When BaSnSb in P4/nmm, #129 is calculated with r2SCAN+rVV10, the imaginary part of the dielectric constant due to interband transitions at 0.5 eV is 2.2, the imaginary part of the dielectric constant due to interband transitions at 0.75 eV is 1.7, the imaginary part of the dielectric constant due to interband transitions at 1 eV is 2.8, the imaginary part of the dielectric constant due to interband transitions at 1.25 eV is 7.4, the imaginary part of the dielectric constant due to interband transitions at 1.5 eV is 14 and the imaginary part of the dielectric constant due to interband transitions at 2 eV is 8.5.
We ran r²SCAN on Pd8Si2P in C2/m and found that its stiffness coefficient c$_{44}$ is 65.2 GPa, its stiffness coefficient c$_{55}$ is 35.9 GPa, its stiffness coefficient c$_{66}$ is 49.7 GPa, its stiffness coefficient c$_{15}$ is -22.9 GPa, its stiffness coefficient c$_{25}$ is 16.0 GPa and its stiffness coefficient c$_{35}$ is -0.4 GPa.
We ran r²SCAN on Mg$_8$Ir$_2$Sn in Immm, #71 and found that its number of electrons in occupied 5d states per Ir atom is 8.8, its normalized first moment of the occupied Ir 5d projected density of states about E$_F$ is -2.12 eV, its number of electrons in occupied 5s states per Sn atom is 1.8, its normalized first moment of the occupied Sn 5s projected density of states about E$_F$ is -7.66 eV, its number of electrons in occupied 5p states per Sn atom is 4.4 and its normalized first moment of the occupied Sn 5p projected density of states about E$_F$ is -2.79 eV.
When Hg$_2$PuCl$_8$ in P$\bar{1}$, #2 is calculated with r2SCAN+rVV10, the in-plane effective mass of holes is 3.5 m_e, the density of states effective mass of holes is 2.9 m_e, the hole effective density of states (Nv) at 300 K is 1.3e+20 cm^-3, the E(VB) − E(VB−1) in the spin channel of the valence-band maximum is 0.01 eV and the energy separation between the spin-up and spin-down valence-band maxima is 0.14 eV.